First-principles data

## willemite-II trisilicon tetranitride (space group I-43d), +3% biaxial strain in (001), no Poisson relaxation
HSE06@PBE results
computed minimum direct band gap: 5.455 eV
experiment: unstrained Si3N4 (c (cubic), Fd-3m): band gap 4.8 eV

## ordered Si<sub>0.75</sub>Ge<sub>0.25</sub>O<sub>2</sub> (space group C2)
SevenNet-0 (machine-learned potential) results
cell volume per atom: 15.4 Å³ per atom

## ordered Sc<sub>0.875</sub>Al<sub>0.125</sub>N (space group C2/m), +1.5% uniaxial deformation along [010]
GGA-PBEsol results
E<sub>strained</sub> − E<sub>unstrained</sub>: 2.970 meV per atom
stress along the uniaxial loading direction (positive for tension): 5.798 GPa

## GeSi7 (space group Pmm2)
GFN1-xTB (tight binding) results
cell volume per atom: 22.3 Å³ per atom

## Rb2NaGdF6 (space group I4/m)
PBE+U results
computed band gap on the k-point mesh, which may exceed the true gap (0 if below 0.1 eV): 6.36 eV

## alpha-titanium
PET-OMat-S (machine-learned potential) results
remark: without LO-TO splitting
ω<sub>max</sub>(Γ): 241 cm⁻¹

## BiHg<sub>3</sub> (space group Fm-3m)
GGA-PBEsol results
formation energy from the elements: 0.06 eV atom⁻¹

## Al<sub>2</sub>CoRh (space group P4/mmm)
AM05 results
net magnetization: 0.00 μ_B/atom

## TeSe (space group C2), C2 order with 33% unlike pairs
GGA-PBEsol results
cell volume per atom: 29.1 Å³ per atom

## Zn2HgS2Se (space group Cm)
LDA results
crystallographic density D<sub>x</sub>: 6.155 g/cc
average nearest-neighbor distance: 2.345 Å
lattice constant a: 12.97 Å
lattice constant b: 3.906 Å
length of lattice vector c: 5.584 Å
cell angle beta (conventional cell): 115.2 deg

## lanthanum pyrosilicate (space group Fd-3m), -2.4% uniaxial deformation along [001]
r²SCAN+rVV10 results
E<sub>strained</sub> − E<sub>unstrained</sub>: 4.633 meV per atom
stress along the uniaxial loading direction (positive for tension): -5.443 GPa

## HfPtSi (space group F-43m)
GW (G0W0 from PBE) results
computed minimum direct band gap: 2.490 eV

## AsClLi<sub>6</sub>O<sub>5</sub> (space group F-43m)
GGA-PBEsol results
formation energy from the elements: -1.93 eV atom⁻¹

## Mn<sub>5</sub>Nb<sub>4</sub>Ni<sub>3</sub> (space group P-6m2)
GGA-PBE results
cell volume per atom: 13.1 Å³ per atom

## WMoN2 (space group P-3m1)
GGA-PBE results
lowest zone-center optical phonon frequency (negative if imaginary): 131.8 cm⁻¹

## FeNi<sub>4</sub>Pd<sub>2</sub>Pt (space group P4mm)
MACE-MPA-0 (machine-learned potential) results
cell volume per atom: 12.9 Å³ per atom

## Cs2Pb2Br3I3 (space group Pmmm)
GGA-PBEsol results
electron effective mass: 0.15 m_0

## CsCl-type RuSi (space group Pm-3m), +3.6% shear strain between [001] and [110]
GGA-PBEsol results
remark: without LO-TO splitting
ω<sub>max</sub>(Γ): 286 cm⁻¹

## ordered Ge<sub>0.2</sub>Si<sub>0.8</sub> (space group Cm), (100) biaxial strain, ε = +0.5%
Tersoff (force field) results
E<sub>strained</sub> − E<sub>unstrained</sub>: 0.609 meV per atom
mean in-plane normal stress in the tension-positive convention: 0.940 GPa

## BiPd (space group Cmc21), +1.5% uniaxial strain along [100], other dimensions held
WC results
computed energy band gap: 0.00 eV
experiment: unstrained BiPd (orthorhombic, Cmc21): band gap 0 eV (a metal, no gap)

## Co<sub>6</sub>In<sub>2</sub>Mn<sub>3</sub>Sb (space group P-3m1)
GGA-PBE results
remark: doubtful
N(E) within ~0.4 eV of E<sub>F</sub>: 0.561 states/eV per atom

## As<sub>2</sub>B<sub>5</sub>Sb<sub>3</sub> (space group Imm2)
GGA-PBEsol results
electron effective mass: 0.30 m_0

## CHfNZr (space group R3m)
revPBE results
remark: doubtful: it includes the strain energy of another functional's geometry
formation energy from the elements: -1.40 eV atom⁻¹

## PdPtSbSn (space group P3m1)
GGA-PBEsol results
formation energy from the elements: -0.53 eV atom⁻¹